We ran r²SCAN+rVV10 on NaYS2 in R-3m and found that its smallest principal effective mass of holes is 0.98 mₑ, its hole effective mass in the heaviest direction is 1.74 mₑ, its splitting between the spin-up and spin-down valence band maxima is 0.00 eV and its VB1–VB2 splitting at the VBM is 0.00 eV.
We ran r²SCAN on wurtzite SiC and found that its smallest principal effective mass of holes is 1.12 mₑ, its hole effective mass in the heaviest direction is 1.42 mₑ, its splitting between the spin-up and spin-down valence band maxima is 0.00 eV and its VB1–VB2 splitting at the VBM is 0.00 eV. Experiment gives SiC (alpha, wurtzite, P63mc) a hole mass of 1 m_e (300 K).
When orthorhombic LaBiAl2O6 in Cmc21, no. 36 is calculated with r²SCAN, the smallest principal effective mass of holes is 1.14 mₑ, the hole effective mass in the heaviest direction is 7.35 mₑ and the VB1–VB2 splitting at the VBM is 0.08 eV.
We ran r²SCAN+rVV10 on rhombohedral TlAl3(BO3)4 in R32, no. 155 and found that its smallest principal effective mass of holes is 5.42 mₑ, its splitting between the spin-up and spin-down valence band maxima is 0.00 eV and its VB1–VB2 splitting at the VBM is 0.46 eV.
We ran r²SCAN+rVV10 on cubic Sb(SO4)F3 in P213, no. 198 (remark: or more) and found that its smallest principal effective mass of holes is 50.00 mₑ and its hole effective mass in the heaviest direction is 50 mₑ.